Crystal & System & Theory & Ionization potential (IP) [eV] \\
\hline
calcium chloride & two-dimensional crystal, +2.4% in-plane biaxial strain & revPBE+D3(BJ) & 8.0 \\